Computed values

Task: estimate the rev-vdW-DF2 result for SiH₃Cl* on Si-terminated tetragonal MoSi₂(112) with F* preadsorbed at 14.5 nm⁻² (1.24 nm² cell) (remark: the surface itself rearranges; the layer has a lower arrangement that the search missed; may include a further rebuilding of the surface).
Answer: longest Si–H bond in the adsorbed species 1.50 angstrom and intra-adsorbate Si–Cl bond length 2.06 angstrom

Q: What does rev-vdW-DF2 give for SiH3N(C(CH3)(NCH(CH3)2))(CH(CH3)2) adsorbed on Ni-terminated δ-Ni2Si(100) (axes b < a < c)?
A: The longest Si–H bond in the adsorbed species is 1.76 angstrom.